Q: What does r²SCAN+rVV10 give for BaMnS$_{2}$ (P4/nmm, #129)?
A: The m*$_{DOS}$ (electrons) is 1.5 m₀, the effective density of states at the conduction band edge at 300 K is 4.8e+19 cm^-3, the gap to the next-higher conduction band in the same spin channel is 0.02 eV, the m$_{h}$ is 0.73 m₀, the hole DOS mass m$_{dh}$ is 1.4 m₀ and the valence band effective density of states N$_{v}$ at 300 K is 4.4e+19 cm^-3.